pristine Al(111), surface Al atom (bonded to 9 Al, and to Ge of the adsorbate; 0.2 Å above the adsorbate-free surface's top heavy atom) beside the adsorbed product of the step GeH4 → GeH3* + H*, adsorbate coverage of 0.91 per nm² by r²SCAN ΔSCF on r²SCAN+rVV10 geometries (remark: its lab check passed, but had no case like this; the product may have lower forms) → BE(Al 2p3/2) relative to the Fermi edge with single-line experimental calibration 72.73 eV, aluminum 2p3/2 core-electron binding energy shift (ΔCEBE) from the same level in the substrate 0.08 eV, initial-state contribution to the substrate-referenced aluminum 2p3/2 binding-energy shift 0.06 eV, ΔBE_final(Al 2p3/2) vs. substrate peak 0.02 eV
bare amorphous Al2O3, surface Al atom (bonded to 3 O, and to C of the adsorbate; level with the adsorbate-free surface's top heavy atom) beside intact adsorbed InMe3, coverage 0.90 per nm² by PBEsol ΔSCF on r²SCAN+rVV10 geometries (remark: its lab check passed, but had no case like this; one small patch, and a learned potential made the glass; partly dissociated, with a bond stretched by over 18%; its calibration, in a metal, may not carry over; at best metastable, as a reacted form is lower) → binding energy E<sub>b</sub> of the aluminum 2p3/2 level with respect to the vacuum level of the surface without adsorbates (calibrated to one measured line) 78.65 eV
AlN(0001), with three F for every four top Al atoms, surface Al atom (bonded to 3 N and F; 1.8 Å below the adsorbate-free surface's top heavy atom; one of 2 alike) beside intact adsorbed NH3, coverage 1.00 per nm² by PBEsol ΔSCF on r²SCAN+rVV10 geometries (remark: its lab check passed, but had no case like this; the slab has an unscreened polarization field; the slab's own field lowers the top's lines by roughly 0.55 eV against the substrate's; its calibration, in a metal, may not carry over; a bond of the surface opens) → binding energy E<sub>b</sub> of the aluminum 2p3/2 level with respect to the vacuum level of the surface without adsorbates (calibrated to one measured line) 80.73 eV
Si(100)-(2×1), with one Cl on each dimer atom, Al atom (in C6H18AlN3; bonded to 3 N, and to Cl of the surface) of reacted Al(NMe2)3 (turned into C6H18AlClN3 (with Cl from the slab, on Si)), coverage 0.85 per nm² by r²SCAN ΔSCF on r²SCAN+rVV10 geometries (remark: its lab check passed, but had no case like this; its calibration, in a metal, may not carry over; other products may be lower) → binding energy E<sub>b</sub> of the aluminum 2p3/2 level with respect to the vacuum level of the surface without adsorbates (calibrated to one measured line) 78.17 eV